Calculated properties

Compound, Symmetry, System, Functional, Remark, Result
GdGaO3, Pnma, interstitial Co, DFT (r2SCAN), with the framework broken, binding energy E_b of one inserted Co atom -5.02 eV
BiGa2P, I-42d, Co_{i} defect, r2SCAN+rVV10, may include the filling of a band, binding energy E_b of one inserted Co atom -2.10 eV
dmitryivanovite (Al2CaO4), -, Co_{i} defect, DFT (r2SCAN), -, binding energy E_b of one inserted Co atom -4.15 eV; volume change on inserting one Co atom 3.6 Å³; change in total magnetic moment of the cell on adding one Co atom 1 μB
Ta2HfC2, Immm, Co_{i} defect, DFT (r2SCAN), -, binding energy E_b of one inserted Co atom -2.55 eV; volume change on inserting one Co atom 9.7 Å³; change in total magnetic moment of the cell on adding one Co atom 0.00 μB